Relaxed structures from a DFT study of these cases:
- Ge on Ga's site with added H near the interface of amorphous HfO2 on amorphous InGaZnO4
- Ge on Ga's site near the interface of amorphous HfO2 on amorphous InGaZnO4

They can include metastable forms and reference structures, such as a clean host or a free molecule. Learned potentials proposed many of the starting structures, and made any amorphous part.

A periodic cell (Ga19GeHHf40In20O160Zn20, charge +2), relaxed in r2SCAN:
261
Lattice="11 0 0 0 11 0 0 0 26.3517" pbc="T T T"
O 7.874 1.066 0.07
O 6.046 8.428 0.095
In 1.709 9.351 0.24
O 4.393 5.716 0.415
O 5.188 0.107 0.48
O 3.432 8.301 0.648
Ga 0.867 4.355 0.717
In 9.534 2.169 0.886
O 10.388 5.624 0.892
Zn 5.218 2.041 0.97
O 0.206 7.982 1.139
Zn 6.978 7.509 1.548
O 7.635 9.793 1.541
O 7.182 5.447 1.653
In 4.849 9.584 1.822
In 1.887 1.068 1.909
In 9.695 9.537 1.872
O 0.737 10.315 1.882
O 0.752 2.86 1.992
O 1.849 5.384 1.993
Zn 7.242 0.594 2.097
In 3.622 6.643 2.124
O 3.661 2.195 2.214
Ga 8.994 5.53 2.229
O 8.759 7.46 2.336
O 6.576 2.426 2.361
Ga 0.657 6.791 2.496
O 9.233 3.695 2.621
O 9.2 0.935 2.714
O 5.351 7.748 2.749
Zn 6.149 4.228 2.789
O 3.213 10.482 2.829
Zn 2.965 3.83 2.889
O 2.009 7.837 3.158
O 4.542 4.971 3.493
O 5.858 10.842 3.481
Ga 1.66 9.636 3.589
Zn 4.259 0.97 3.704
O 10.47 5.95 3.664
Zn 8.145 2.477 3.782
In 0.101 3.855 3.794
O 10.28 9.288 3.954
O 1.2 0.612 4.117
O 7.696 5.904 4.516
In 9.087 7.595 4.536
In 10.155 0.369 4.607
O 2.01 4.006 4.586
In 5.805 7.018 4.642
Ga 6.791 10.299 4.944
O 6.834 3.17 5.062
O 3.734 6.874 5.095
O 7.203 8.552 5.081
O 10.185 2.631 5.193
O 8.162 0.531 5.347
O 3.764 1.702 5.419
O 2.101 9.463 5.467
In 3.638 4.826 5.566
Ga 7.298 4.728 5.886
In 2.003 0.65 6.08
Zn 5.45 2.161 6.056
Ga 3.038 8.074 6.237
O 5.67 5.519 6.327
O 5.984 0.026 6.502
O 9.838 7.558 6.533
O 10.928 10.711 6.524
Zn 0.383 8.79 6.726
Ga 10.591 3.059 6.935
O 4.699 8.513 7.045
Ga 7.713 0.954 7.136
O 0.085 4.767 7.398
O 8.412 4.783 7.357
O 1.776 7.467 7.424
O 0.971 1.928 7.611
O 3.269 4.501 7.588
Ga 9.755 6.072 7.57
Ga 4.801 10.228 7.626
O 6.458 2.276 7.72
Zn 5.584 6.899 7.698
O 9.184 2.113 7.772
O 3.07 10.814 7.761
Zn 1.721 5.63 8.053
O 8.348 10.622 8.293
In 10.386 0.391 8.435
O 7.308 6.995 8.617
O 0.6 9.565 8.898
In 7.855 3.449 8.97
In 7.931 8.831 9.096
Zn 1.97 2.315 9.159
Ga 4.186 4.533 9.243
O 4.569 6.417 9.308
O 10.288 6.694 9.307
Ga 2.333 10.077 9.289
Zn 5.498 1.688 9.425
O 5.367 10.717 9.386
O 3.863 2.699 9.6
O 3.608 8.86 9.95
O 6.071 4.36 9.986
O 2.359 5.432 10.044
Ga 10.992 8.293 10.095
O 7.225 1.901 10.263
O 2.251 0.47 10.431
O 10.173 0.914 10.407
O 9.191 3.948 10.513
Ga 3.156 7.079 10.539
In 6.383 6.406 10.553
O 9.351 8.964 10.632
O 6.47 8.649 10.697
Ga 9.674 5.689 10.755
Ge 5.016 9.617 10.753
O 1.33 2.834 10.933
O 1.471 7.919 11.122
In 8.387 0.592 11.314
Zn 0.666 0.536 11.597
Ga 1.671 4.509 11.615
O 8.225 6.441 11.584
In 3.253 2.013 11.654
O 5.238 1.536 11.93
Zn 6.56 3.081 11.861
O 0.032 5.329 11.925
O 4.562 6.899 11.909
O 3.453 4.114 12.111
In 9.885 3.213 12.434
O 4.681 9.893 12.446
H 5.257 0.723 12.462
O 0.175 9.877 12.547
In 8.73 8.46 12.642
O 8.022 2.126 12.872
Ga 4.463 5.351 12.918
O 7.918 10.443 12.931
Ga 1.066 8.312 13.006
O 6.166 4.575 13.087
O 10.84 1.537 13.166
O 2.656 0.961 13.362
Zn 5.579 8.387 13.373
O 2.049 6.694 13.482
O 10.429 7.477 13.456
O 1.169 3.894 13.566
Zn 7.774 5.77 13.656
O 7.219 7.618 13.732
O 9.409 4.596 13.962
Zn 10.388 10.743 14.014
Hf 0.25 5.692 14.163
Zn 3.318 10.316 14.219
Hf 1.447 2.129 14.495
Hf 7.45 0.98 14.601
O 4.312 5.609 14.747
O 1.911 8.925 14.664
O 5.689 2.291 15.031
O 4.633 8.443 15.069
Hf 3.014 7.162 15.288
O 9.002 10.899 15.333
Hf 5.691 4.261 15.384
O 0.694 0.331 15.524
O 7.363 5.226 15.623
O 8.434 2.365 15.717
O 6.108 10.864 15.675
O 2.902 2.669 15.829
O 1.66 5.669 15.836
O 0.095 2.804 15.913
O 10.197 6.018 15.909
O 3.408 10.768 16.109
Hf 9.181 4.279 16.195
Hf 4.552 1.329 16.517
Hf 10.001 1.186 16.58
Hf 5.783 9.084 16.712
Hf 1.275 9.755 16.755
O 7.472 8.13 16.891
O 2.369 7.91 17.1
O 10.779 8.278 17.114
O 5.399 4.266 17.305
Hf 1.78 3.388 17.485
Hf 0.58 6.427 17.451
O 10.881 4.35 17.641
O 5.004 7.397 17.702
O 10.486 10.626 17.81
O 8.285 4.657 17.935
O 5.858 1.475 18.029
Hf 6.729 6.136 18.11
Hf 9.013 8.788 18.125
O 9.336 2.017 18.291
O 3.481 2.314 18.253
O 2.232 10.286 18.356
O 2.105 5.179 18.547
O 5.133 9.894 18.506
O 1.038 1.997 18.635
O 7.977 10.458 18.553
Hf 3.53 8.52 18.996
Hf 5.228 3.235 19.149
O 8.091 7.214 19.16
Hf 9.826 3.816 19.308
O 10.572 6.14 19.303
Hf 9.66 0.454 19.646
O 5.814 5.336 19.647
Hf 6.314 0.261 19.748
Hf 2.562 0.874 19.68
O 1.649 7.795 19.661
O 9.963 8.947 19.958
O 6.849 2.526 20.157
O 4.562 1.291 20.358
Hf 1.378 5.794 20.377
O 8.612 4.811 20.516
O 0.505 0.191 20.605
O 4.273 7.604 20.601
O 3.009 9.944 20.591
O 0.424 4.055 20.711
O 9.685 2.237 20.757
O 4.173 3.848 20.776
O 8.106 0.194 20.927
Hf 9.247 6.718 20.892
Hf 0.775 9.144 21.03
O 2.268 2.018 21.375
O 5.983 9.939 21.43
Hf 4.673 5.741 21.571
Hf 7.546 3.554 21.737
O 0.154 7.041 21.735
O 7.897 7.847 21.842
Hf 0.378 2.257 21.874
O 2.553 5.962 21.975
Hf 4.177 9.252 22.237
Hf 4.128 2.356 22.315
O 6.512 5.222 22.254
Hf 7.896 9.793 22.393
O 2.072 8.71 22.581
O 10.07 9.567 22.56
O 4.028 0.246 22.83
O 8.956 5.649 22.846
O 6.164 2.439 22.871
O 5.077 7.406 23.06
O 4.146 4.306 23.194
O 8.721 2.901 23.255
Hf 1.531 6.986 23.446
O 0.603 0.831 23.45
O 0.413 3.416 23.517
Hf 7.256 6.736 23.541
O 8.511 0.125 24.019
O 7.252 8.773 24.109
O 3.259 2.139 24.292
Hf 9.693 4.433 24.337
Hf 10.398 10.43 24.37
O 3.96 9.285 24.486
O 6.116 0.32 24.572
Hf 7.312 2.005 24.575
O 0.099 6.035 24.591
O 2.952 6.359 24.695
Hf 4.121 0.257 24.86
O 5.893 5.863 24.856
O 0.614 8.643 24.885
Hf 1.199 2.079 25.001
Hf 3.992 4.359 25.16
O 8.494 6.364 25.252
Hf 4.584 7.443 25.276
O 8.239 3.616 25.603
O 5.566 3.084 25.716
Hf 7.277 10.04 25.787
O 10.795 0.813 25.927
O 10.74 3.356 25.923
Hf 10.161 7.281 25.863
O 9.301 9.258 25.91
O 2.257 3.704 26.014
O 2.383 0.406 26.122
Zn 6.857 4.85 26.201

A periodic cell (Ga19GeHHf40In20O160Zn20, charge +1, net moment 1 μB), relaxed in r2SCAN:
261
Lattice="11 0 0 0 11 0 0 0 26.3517" pbc="T T T"
O 7.909 1.053 0.036
O 6.062 8.407 0.073
In 1.722 9.334 0.214
O 4.365 5.723 0.43
O 5.194 0.096 0.462
Ga 0.853 4.341 0.71
O 3.433 8.282 0.661
In 9.574 2.13 0.906
O 10.372 5.602 0.856
Zn 5.229 2.033 0.996
O 0.205 7.971 1.106
O 7.631 9.774 1.509
Zn 6.978 7.504 1.567
O 7.181 5.429 1.66
In 4.839 9.57 1.807
In 9.695 9.56 1.848
O 0.746 10.296 1.839
In 1.889 1.039 1.909
Zn 7.268 0.599 2.034
O 0.733 2.828 1.969
O 1.83 5.359 1.984
O 3.658 2.152 2.199
Ga 8.993 5.504 2.202
In 3.626 6.605 2.199
O 8.78 7.449 2.292
O 6.624 2.419 2.36
Ga 0.642 6.772 2.458
O 9.264 0.828 2.626
O 9.218 3.655 2.63
O 5.356 7.743 2.765
O 3.202 10.438 2.837
Zn 2.945 3.782 2.871
Zn 6.189 4.216 2.854
O 1.981 7.819 3.121
O 4.516 4.87 3.449
O 5.845 10.857 3.362
O 10.451 5.923 3.621
Ga 1.611 9.606 3.564
Zn 4.234 0.933 3.71
Zn 8.129 2.45 3.84
In 0.094 3.841 3.783
O 10.331 9.273 3.916
O 1.22 0.601 4.086
O 7.655 5.958 4.528
In 9.109 7.583 4.498
In 10.183 0.362 4.571
O 1.989 3.971 4.566
In 5.777 7.151 4.728
Ga 6.836 10.356 4.795
O 3.656 6.776 4.934
O 7.278 8.628 4.967
O 6.774 3.233 5.065
O 8.158 0.663 5.184
O 10.176 2.606 5.166
O 3.725 1.718 5.391
O 2.032 9.396 5.439
In 3.655 4.756 5.531
Ga 7.256 4.788 5.895
In 2.001 0.612 6.073
Zn 5.417 2.146 6.059
Ga 2.976 7.963 6.108
O 5.958 0.079 6.269
O 5.627 5.579 6.312
O 9.911 7.483 6.457
O 10.94 10.736 6.479
O 4.736 8.449 6.673
Zn 0.373 8.783 6.698
Ga 10.609 3.005 6.912
Ga 7.722 0.951 7.032
O 0.079 4.72 7.334
O 8.316 4.858 7.411
O 1.816 7.38 7.4
Ga 4.868 10.127 7.401
Ga 9.765 6.035 7.534
O 0.976 1.891 7.6
O 3.275 4.37 7.551
O 6.446 2.187 7.719
Zn 5.561 6.961 7.694
O 3.139 10.72 7.687
O 9.164 2.141 7.755
Zn 1.747 5.533 8.02
O 8.436 10.546 7.98
In 10.352 0.346 8.431
O 7.159 7.285 8.707
O 0.602 9.493 8.773
In 7.764 3.391 8.937
O 5.713 10.378 8.988
Zn 2.026 2.282 9.114
Ga 4.208 4.483 9.215
O 4.443 6.418 9.158
In 7.536 9.217 9.244
Ga 2.351 10.001 9.204
O 10.285 6.531 9.29
Zn 5.479 1.325 9.398
O 3.938 2.606 9.576
O 6.073 4.474 9.933
Ga 10.947 8.199 9.926
O 2.382 5.287 10.045
O 3.615 8.895 10.019
O 2.098 0.416 10.289
O 9.974 0.897 10.388
O 7.043 1.941 10.39
In 6.303 6.556 10.528
Ga 3.126 7.019 10.459
O 9.318 8.894 10.457
O 8.894 3.93 10.669
Ga 9.608 5.627 10.774
O 1.347 2.718 10.912
O 1.42 7.835 10.994
O 6.335 8.778 11.041
Ge 4.797 9.665 11.136
O 4.887 0.429 11.252
Zn 0.544 0.574 11.474
In 8.199 0.569 11.464
In 3.312 1.819 11.548
Ga 1.71 4.368 11.611
O 8.185 6.45 11.606
Zn 6.841 3.417 11.712
O 4.506 6.672 11.742
O 0.004 5.146 11.879
O 3.494 3.894 12.164
In 8.867 8.412 12.44
In 9.861 3.212 12.505
O 0.197 9.856 12.49
H 5.9 0.186 12.587
O 4.214 9.3 12.783
O 7.986 2.135 12.941
Ga 4.455 5.251 12.868
Ga 1.137 8.282 12.896
O 10.854 1.53 13.137
O 6.216 4.598 13.118
O 6.637 10.816 13.138
O 10.51 7.413 13.328
O 2.717 1.029 13.365
O 2.108 6.689 13.409
O 1.2 3.882 13.601
Zn 7.782 5.928 13.715
O 7.469 7.867 13.799
Zn 5.851 8.803 13.78
Zn 10.365 10.728 13.938
O 9.419 4.644 13.985
Hf 0.322 5.701 14.138
Zn 3.272 10.326 14.175
Hf 1.439 2.102 14.492
Hf 7.196 1.135 14.709
O 4.323 5.62 14.697
O 1.887 8.891 14.661
O 5.511 2.354 15.121
O 8.844 10.996 15.096
Hf 3.094 7.252 15.242
Hf 5.682 4.337 15.422
O 4.817 8.388 15.402
O 0.571 0.305 15.476
O 7.375 5.281 15.612
O 8.32 2.466 15.777
O 1.73 5.761 15.803
O 2.812 2.643 15.906
O 0.014 2.784 15.898
O 10.271 6.041 15.893
O 5.987 10.934 15.87
O 3.198 10.817 16.07
Hf 9.201 4.333 16.171
Hf 9.861 1.187 16.473
Hf 4.444 1.281 16.608
Hf 1.296 9.77 16.706
O 7.543 7.867 16.914
Hf 5.996 9.156 17.012
O 2.443 7.936 17.11
O 10.819 8.281 17.112
O 5.412 4.412 17.351
Hf 0.645 6.451 17.425
Hf 1.737 3.35 17.538
O 10.893 4.36 17.643
O 10.279 10.619 17.705
O 8.313 4.668 17.937
O 5.146 7.553 18.02
O 5.86 1.589 18.052
Hf 9.019 8.716 18.113
Hf 6.779 6.155 18.154
O 9.3 1.969 18.265
O 3.451 2.315 18.313
O 7.543 10.127 18.283
O 2.089 10.312 18.394
O 4.887 10.119 18.523
O 2.122 5.162 18.552
O 0.974 1.983 18.712
Hf 3.518 8.562 19.027
Hf 5.232 3.302 19.178
Hf 9.812 3.753 19.272
O 10.59 6.195 19.295
O 8.141 7.211 19.258
Hf 9.841 0.432 19.618
Hf 6.29 0.32 19.705
Hf 2.574 0.862 19.735
O 5.831 5.355 19.72
O 1.662 7.797 19.674
O 10.014 9.153 19.876
O 6.839 2.563 20.2
O 4.569 1.317 20.403
Hf 1.376 5.796 20.361
O 8.624 4.759 20.497
O 2.986 9.961 20.625
O 8.155 0.095 20.683
O 0.584 0.222 20.667
O 9.731 2.191 20.735
O 0.387 4.083 20.711
O 4.254 7.657 20.674
O 4.155 3.876 20.795
Hf 9.262 6.629 20.929
Hf 0.802 9.151 21.043
O 2.28 2.064 21.393
O 6.007 9.982 21.433
Hf 4.665 5.77 21.583
O 0.147 7.067 21.733
Hf 7.534 3.605 21.776
Hf 0.387 2.289 21.887
O 7.962 7.842 21.856
O 2.538 5.96 21.972
Hf 4.135 2.376 22.331
O 6.5 5.258 22.284
Hf 4.194 9.257 22.264
Hf 7.921 9.803 22.314
O 10.109 9.593 22.515
O 2.093 8.707 22.596
O 4.031 0.256 22.841
O 8.928 5.596 22.835
O 6.173 2.463 22.896
O 5.095 7.424 23.093
O 8.757 2.888 23.23
O 4.15 4.322 23.211
O 0.615 0.847 23.444
Hf 1.528 6.984 23.446
O 0.43 3.436 23.531
Hf 7.241 6.763 23.565
O 8.524 0.153 23.932
O 7.269 8.813 24.058
O 3.271 2.151 24.304
Hf 9.694 4.426 24.346
Hf 10.396 10.439 24.342
O 3.962 9.291 24.508
O 6.127 0.33 24.565
Hf 7.349 1.989 24.557
O 0.08 6.041 24.572
O 2.938 6.355 24.694
Hf 4.132 0.266 24.87
O 5.887 5.866 24.881
O 0.609 8.645 24.861
Hf 1.208 2.068 25.005
Hf 3.986 4.355 25.177
O 8.485 6.392 25.23
Hf 4.566 7.429 25.313
O 8.213 3.632 25.563
O 5.552 3.091 25.75
Hf 10.152 7.296 25.844
Hf 7.266 10.025 25.763
O 10.806 0.791 25.905
O 10.724 3.328 25.918
O 9.297 9.271 25.866
O 2.243 3.702 26.01
O 2.388 0.404 26.111
Zn 6.811 4.809 26.226

A periodic cell (Ga19GeHHf40In20O160Zn20, charge +1, net moment 1 μB), relaxed in r2SCAN:
261
Lattice="11 0 0 0 11 0 0 0 26.3517" pbc="T T T"
O 7.872 1.051 0.046
O 6.05 8.411 0.094
In 1.719 9.327 0.227
O 4.378 5.718 0.423
O 5.173 0.102 0.455
Ga 0.876 4.352 0.707
O 3.434 8.278 0.655
In 9.53 2.181 0.873
O 10.382 5.614 0.877
Zn 5.223 2.04 0.984
O 0.21 7.976 1.111
O 7.623 9.791 1.525
Zn 6.977 7.524 1.589
O 7.183 5.454 1.668
In 4.834 9.583 1.808
O 0.736 10.313 1.839
In 1.878 1.06 1.893
In 9.693 9.574 1.85
O 0.748 2.858 1.972
O 1.841 5.377 1.988
Zn 7.259 0.615 2.051
O 3.654 2.174 2.192
Ga 8.996 5.535 2.222
In 3.633 6.617 2.184
O 6.613 2.446 2.34
O 8.785 7.478 2.303
Ga 0.651 6.788 2.47
O 9.244 0.887 2.634
O 9.224 3.688 2.623
O 5.35 7.766 2.776
O 3.194 10.461 2.821
Zn 2.952 3.795 2.901
Zn 6.174 4.24 2.85
O 1.985 7.845 3.131
O 5.84 10.878 3.392
O 4.51 4.915 3.462
O 10.457 5.954 3.641
Ga 1.608 9.635 3.568
Zn 4.219 0.951 3.701
Zn 8.135 2.48 3.809
In 0.101 3.866 3.773
O 10.324 9.316 3.926
O 1.215 0.639 4.082
O 7.653 6.004 4.517
In 9.111 7.625 4.511
In 10.182 0.406 4.573
O 1.991 3.998 4.595
In 5.774 7.184 4.737
Ga 6.831 10.39 4.83
O 6.788 3.273 5.035
O 3.656 6.829 4.976
O 7.271 8.66 5.005
O 8.159 0.692 5.212
O 10.184 2.664 5.182
O 3.733 1.724 5.397
O 2.048 9.461 5.442
In 3.646 4.81 5.557
Ga 7.262 4.828 5.874
Zn 5.428 2.197 6.019
In 1.996 0.662 6.077
Ga 2.971 8.029 6.13
O 5.979 0.102 6.338
O 5.633 5.608 6.33
O 9.895 7.567 6.485
O 10.945 10.788 6.502
O 4.725 8.483 6.742
Zn 0.366 8.85 6.747
Ga 10.616 3.108 6.915
Ga 7.737 1.025 7.045
O 0.064 4.812 7.433
O 8.333 4.919 7.382
Ga 4.841 10.172 7.421
O 1.811 7.511 7.454
O 0.976 1.974 7.601
O 3.267 4.566 7.608
Ga 9.743 6.136 7.583
O 6.44 2.269 7.692
Zn 5.534 6.968 7.721
O 3.126 10.763 7.731
O 9.172 2.217 7.753
Zn 1.719 5.672 8.072
O 8.435 10.66 8.078
In 10.382 0.463 8.44
O 7.197 7.254 8.672
In 7.785 3.501 8.905
O 0.556 9.587 8.866
O 5.695 10.381 9.057
Zn 1.969 2.373 9.15
In 7.664 9.151 9.189
Ga 2.32 10.062 9.249
Zn 5.476 1.522 9.343
Ga 4.168 4.585 9.277
O 4.489 6.556 9.318
O 10.235 6.703 9.341
O 3.887 2.703 9.56
O 6.041 4.516 9.963
O 2.415 5.418 10.14
Ga 10.883 8.35 10.075
O 3.592 9.03 10.181
O 2.103 0.513 10.301
O 7.11 2.009 10.29
O 10.041 1.004 10.419
In 6.343 6.576 10.535
O 8.916 4.018 10.642
Ga 3.134 7.149 10.58
O 9.258 9.061 10.636
Ga 9.602 5.724 10.797
Ge 5.03 9.908 10.799
O 1.309 2.81 10.947
O 6.409 8.81 11
O 1.401 7.919 11.07
O 5.01 0.623 11.189
In 8.248 0.635 11.336
Zn 0.583 0.593 11.534
In 3.334 1.86 11.54
O 8.168 6.519 11.621
Zn 6.847 3.393 11.703
Ga 1.703 4.45 11.658
O 10.983 5.229 11.904
O 4.547 6.835 11.974
O 3.509 3.927 12.128
In 9.904 3.198 12.408
O 0.224 9.916 12.533
In 8.634 8.508 12.633
O 4.603 9.695 12.791
O 7.988 2.16 12.878
Ga 4.479 5.219 12.883
Ga 1.028 8.3 12.958
O 7.825 10.498 12.997
O 6.212 4.562 13.113
H 5.247 10.368 13.069
O 10.869 1.555 13.191
O 2.737 0.994 13.336
O 2.007 6.679 13.438
O 10.389 7.476 13.399
Zn 5.508 8.037 13.444
O 1.218 3.932 13.572
Zn 7.806 5.79 13.706
O 7.262 7.622 13.866
O 9.408 4.572 13.972
Zn 10.44 10.741 14.018
Hf 0.209 5.697 14.14
Zn 3.183 10.315 14.236
Hf 1.501 2.153 14.455
Hf 7.473 0.97 14.614
O 4.265 5.513 14.709
O 1.879 8.872 14.667
O 5.704 2.258 15.041
O 4.666 8.238 15.2
Hf 2.973 7.101 15.262
O 9.055 10.905 15.329
Hf 5.676 4.227 15.397
O 0.759 0.313 15.517
O 7.347 5.199 15.648
O 8.488 2.359 15.723
O 6.127 10.825 15.676
O 2.947 2.639 15.825
O 1.633 5.628 15.822
O 0.175 2.791 15.909
O 10.184 6.016 15.906
O 3.437 10.697 16.11
Hf 9.171 4.274 16.2
Hf 4.564 1.277 16.518
Hf 10.061 1.185 16.577
Hf 5.788 9.045 16.722
Hf 1.276 9.715 16.759
O 7.472 8.079 16.915
O 2.366 7.857 17.095
O 10.779 8.249 17.123
O 5.386 4.261 17.319
Hf 1.784 3.357 17.465
Hf 0.579 6.399 17.451
O 10.871 4.323 17.636
O 5.035 7.387 17.822
O 10.498 10.601 17.795
O 5.87 1.463 18.023
O 8.284 4.627 17.952
Hf 6.726 6.117 18.138
Hf 9.013 8.755 18.13
O 9.345 1.981 18.288
O 3.482 2.279 18.25
O 2.236 10.248 18.355
O 2.1 5.149 18.538
O 5.121 9.897 18.503
O 7.975 10.422 18.548
O 1.038 1.955 18.6
Hf 3.544 8.49 19.006
Hf 5.222 3.211 19.153
O 8.1 7.188 19.182
Hf 9.821 3.783 19.305
O 10.574 6.12 19.305
Hf 9.666 0.417 19.637
Hf 6.314 0.239 19.744
Hf 2.565 0.842 19.673
O 5.823 5.301 19.676
O 1.657 7.768 19.662
O 9.973 8.949 19.95
O 6.849 2.503 20.152
O 4.565 1.271 20.353
Hf 1.38 5.768 20.372
O 8.621 4.78 20.528
O 0.517 0.17 20.593
O 4.267 7.586 20.63
O 3.011 9.924 20.595
O 0.427 4.026 20.695
O 9.69 2.202 20.754
O 4.164 3.827 20.778
O 8.107 0.171 20.915
Hf 9.25 6.687 20.908
Hf 0.784 9.125 21.027
O 2.269 1.997 21.358
O 5.984 9.919 21.427
Hf 4.669 5.718 21.585
Hf 7.531 3.536 21.735
O 0.158 7.022 21.731
O 7.9 7.828 21.843
Hf 0.381 2.233 21.865
O 2.546 5.935 21.976
Hf 4.18 9.229 22.246
Hf 4.122 2.333 22.314
O 6.512 5.203 22.267
Hf 7.9 9.778 22.387
O 10.075 9.553 22.549
O 2.077 8.689 22.58
O 4.028 0.224 22.824
O 8.958 5.647 22.847
O 6.153 2.417 22.861
O 5.085 7.386 23.072
O 4.148 4.29 23.199
O 8.701 2.9 23.259
O 0.61 0.815 23.435
Hf 1.528 6.968 23.448
O 0.401 3.401 23.501
Hf 7.247 6.724 23.547
O 8.512 0.112 23.999
O 7.254 8.758 24.104
O 3.254 2.118 24.278
Hf 9.688 4.423 24.341
Hf 10.396 10.421 24.361
O 3.955 9.267 24.492
O 6.115 0.302 24.553
Hf 7.296 1.996 24.578
O 0.092 6.025 24.588
O 2.95 6.343 24.689
Hf 4.116 0.242 24.858
O 5.889 5.84 24.869
O 0.61 8.63 24.87
Hf 1.198 2.069 24.99
Hf 4.003 4.353 25.169
O 8.486 6.34 25.25
Hf 4.579 7.423 25.304
O 8.242 3.6 25.619
O 5.568 3.062 25.706
Hf 7.268 10.025 25.777
O 10.783 0.817 25.9
O 10.748 3.356 25.908
Hf 10.152 7.278 25.858
O 9.297 9.254 25.894
O 2.263 3.692 26.001
O 2.371 0.392 26.099
Zn 6.872 4.851 26.221
